Simulation summary

formula, space group, system, theory, maximum distance from Bi to its first-shell neighbors [angstrom], average Poisson strain [%]
Bi2Pd3Se2, C2/m, uniaxial [001] strain of -0.75%, r²SCAN, 3.067, 0.285